Simulation summary

Sn₂ZnO₃ [Pmmn, No. 59] was studied in r²SCAN+D3(BJ), where its electron effective mass m* equals 0.40 m_0.

Within r2SCAN, Cs₄AcY₃Te₈ [C2/m, No. 12] (remark: doubtful) is found to have an electron effective mass m* of 0.50 m_0.

MgGa2Te4 [I-42m] was studied in PBEsol, where its electron effective mass m* equals 0.09 m_0.

Within HSE06, K₂MnHgCl₆ [P1̄, No. 2] (remark: not the ground state) is found to have an electron effective mass m* of 0.58 m_0.

Within PBEsol+D3(BJ), Cs₂SbOF₅ [I4mm, No. 107] is found to have an electron effective mass m* of 0.98 m_0.

Within HSE06, ordered Cd₀.₂₅Zn₀.₇₅S₀.₇₅Te₀.₂₅ [Cm, No. 8] is found to have an electron effective mass m* of 0.18 m_0.

Within LDA, a nanosheet of O3-NiO₂ (1 layer) is found to have an electron effective mass m* of 0.97 m_0.

A nanosheet of AgBSe₂ [P1̄, No. 2] (1 layer) was studied in HSE06+D3, where its electron effective mass m* equals 0.57 m_0.